DFT results

- Hg2SeO2F2 in P2/c: r²SCAN+rVV10 Hg-site V_zz -58.2 ×10²¹ V/m², Hg-site field-gradient asymmetry parameter 0.09, Hg quadrupolar coupling constant C_Q (absolute value) 544 MHz, position of the highest-frequency peak in the mercury NQR spectrum 272 MHz
- intermetallic FePd3 in P63/mmc: r²SCAN+SOC orbital moment per Fe atom (M ∥ c) 0.061 μ_B, orbital moment per Pd atom (M ∥ c) 0.033 μ_B, orbital magnetic moment of iron with spins along the a axis 0.069 μ_B, orbital magnetic moment of palladium with spins along the a axis 0.031 μ_B
- intermetallic Hf2RuIr in Cmcm: r2SCAN Ir quadrupolar coupling constant C_Q (absolute value) 361 MHz, position of the highest-frequency peak in the iridium NQR spectrum 185 MHz
- Cd5TeSe4 in P3m1, holes: HSE06+SOC maximum S²σ/τ at room temperature 1.5 ×10¹⁰ W/(m K² s), maximum S²σ/τ at 600 K 3.6 ×10¹⁰ W/(m K² s), maximum S²σ/τ at 900 K 5.9 ×10¹⁰ W/(m K² s)
- manganese tantalum selenide MnTa2Se5 in Cmcm: r²SCAN+SOC orbital magnetic moment of manganese with spins along the b axis 0.059 μ_B, orbital magnetic moment of tantalum with spins along the b axis -0.055 μ_B, orbital magnetic moment of manganese with spins along the a axis 0.049 μ_B, orbital magnetic moment of tantalum with spins along the a axis -0.059 μ_B
- NbAuBi in I4/mmm: r2SCAN Au-site V_zz 3.61 ×10²¹ V/m², Au-site field-gradient asymmetry parameter 0.00
- BaLaAuTe3 in Pnma, 197Au Mössbauer spectrum: r²SCAN+rVV10 Au quadrupole splitting -0.69 mm/s, Au-site V_zz -6.21 ×10²¹ V/m², Au-site field-gradient asymmetry parameter 0.51
- intermetallic RhPt2 in I4/mmm: r2SCAN avg. spin mag. moment per Rh (own + induced) 1.11 μ_B, avg. spin mag. moment per Pt (own + induced) 0.40 μ_B
- yttrium nickel phosphide Y2NiP in P21/m: r2SCAN bulk resistivity times mean free path along the axis where the product is largest 214 ×10⁻¹⁶ Ω m²
- actinium manganese aluminum sulfide Ac3MnAlS7 in P63: r²SCAN+SOC orbital moment per Mn atom (M ∥ c) 0.008 μ_B, orbital magnetic moment of manganese with spins along the a axis 0.009 μ_B
- sellaite (MgF2), interstitial F, at the defect's most favorable μ limit: r²SCAN with HSE06 band edges defect formation energy at mid-gap 0.96 eV
- B-Nb2O5, Nb-site Mo: r²SCAN with HSE06 band edges (remark: further charges may be stable) transition level ε(0/2-) measured from the VBM 3.52 eV, transition level ε(0/2-) measured down from the CBM 0.55 eV
- barium aluminum fluoride BaAlF6 in Fm-3m: HSE06 calculated VBM–CBM gap 1.00 eV
- cerium osmium bromide Ce6OsBr10 in P-1, 189Os Mössbauer spectrum: r2SCAN nuclear quadrupole coupling constant of osmium -39.04 mm/s, Os-site V_zz -54.8 ×10²¹ V/m², Os-site field-gradient asymmetry parameter 0.12
- thallium hafnium selenide Tl2HfSe3 in P21/m, Hf-site Nb: DD-RSH-CAM transition level ε(+/0) measured from the VBM 0.10 eV, transition level ε(+/0) measured down from the CBM 0.99 eV, transition level ε(0/-) measured from the VBM 0.61 eV, transition level ε(0/-) measured down from the CBM 0.47 eV, transition level ε(-/2-) measured from the VBM 1.06 eV, transition level ε(-/2-) measured down from the CBM 0.03 eV
- BiSb3Te6 in R3m, holes: HSE06+SOC Seebeck coefficient S at T = 600 K and doping concentration 1e+21 cm⁻³ 42 μV K⁻¹